Computed values

Within PBE, CSi<sub>3</sub> (P-4m2) (6 GPa) is found to have a density of states at the Fermi level of 0.138 states/eV per atom.
Au<sub>3</sub>Ag<sub>3</sub>Sn<sub>2</sub> (Pm) (using the Au<sub>3</sub>Cu<sub>3</sub>Sn<sub>2</sub> cell parameters) was studied in TPSS, where its density of states at the Fermi level equals 0.240 states/eV per atom.
CuZnAlP<sub>2</sub> (Pmmm) was studied in LDA, where its density of states at the Fermi level equals 0.392 states/eV per atom.
Within LDA, Ca<sub>2</sub>TiVO<sub>6</sub> (P4/mmm) (remark: doubtful) is found to have a density of states at the Fermi level of 0.233 states/eV per atom and a largest local magnetic moment (spin contribution) of 0.000 Bohr magnetons.
VW (Cmmm) (+1% (001) biaxial strain) was studied in PBEsol, where its density of states at the Fermi level equals 0.885 states/eV per atom, its Fermi velocity averaged over the Fermi surface equals 5.030 10⁵ m/s, its E<sub>strained</sub> − E<sub>unstrained</sub> equals 3.332 meV/atom and its average in-plane stress (tensile positive) equals 3.796 GPa.
Within PBE, Cs<sub>2</sub>ZrF<sub>4</sub>Br<sub>2</sub> (P4/mmm) (under uniaxial strain of -1% in the [001] direction) is found to have a density of states at the Fermi level of 0.434 states/eV per atom, an E<sub>strained</sub> − E<sub>unstrained</sub> of 0.147 meV/atom and a σ<sub>uniaxial</sub> (tensile > 0) of -0.148 GPa.
Within vdW-DF-cx, Zr<sub>2</sub>CN (P4/mmm) (under uniaxial strain of +0.75% in the [100] direction) is found to have a density of states at the Fermi level of 0.245 states/eV per atom, a Fermi velocity averaged over the Fermi surface of 7.970 10⁵ m/s, an E<sub>strained</sub> − E<sub>unstrained</sub> of 0.927 meV/atom and a σ<sub>uniaxial</sub> (tensile > 0) of 3.107 GPa.
Within r2SCAN, Pd<sub>3</sub>PtGe<sub>2</sub>V<sub>2</sub> (Pm) is found to have a density of states at the Fermi level of 0.656 states/eV per atom, a degree of spin polarisation around E<sub>F</sub> of 52.34 % and a largest local magnetic moment (spin contribution) of 1.718 Bohr magnetons.
Within PBEsol, ScHf<sub>4</sub>AlN<sub>2</sub> (P-6m2) is found to have a density of states at the Fermi level of 0.584 states/eV per atom.
C15 ZrZn2 (Fd-3m) was studied in optB88-vdW, where its density of states at the Fermi level equals 1.586 states/eV per atom.
Within PBEsol, TaWCN (Cm) is found to have a density of states at the Fermi level of 0.094 states/eV per atom.
Hf<sub>4</sub>In<sub>2</sub>BO (P-3m1) was studied in PBE, where its density of states at the Fermi level equals 0.495 states/eV per atom.
face-centered cubic Al was studied in PBEsol, where its density of states at the Fermi level equals 0.397 states/eV per atom, its Fermi velocity averaged over the Fermi surface equals 15.09 10⁵ m/s, its G<sub>VRH</sub> equals 40.16 GPa, its Hill-averaged Young's modulus equals 105.0 GPa, its stiffness matrix element C11 equals 137.1 GPa and its stiffness matrix element C12 equals 67.69 GPa. Experimentally, it has a shear modulus of 25 GPa (fcc, 298 K), a Young's modulus of 70 GPa (thin rod), a C11 of 106.43 GPa (fcc, single crystal, 300 K, adiabatic) and a C12 of 61.3 GPa (cubic, single crystal, 298 K).
rock-salt CdTe was studied in PBEsol, where its density of states at the Fermi level equals 0.496 states/eV per atom and its Fermi velocity averaged over the Fermi surface equals 5.605 10⁵ m/s.
Within PBE+U, Gd<sub>2</sub>Au<sub>2</sub>GaBi (P-6m2) is found to have a density of states at the Fermi level of 0.540 states/eV per atom, a degree of spin polarisation around E<sub>F</sub> of 17.74 % and a largest local magnetic moment (spin contribution) of 7.001 Bohr magnetons.
Within PBE, Pb2BiVO6 (P4/mmm) (remark: not the ground state) is found to have a density of states at the Fermi level of 0.089 states/eV per atom, a degree of spin polarisation around E<sub>F</sub> of 40.10 % and a largest local magnetic moment (spin contribution) of 1.083 Bohr magnetons.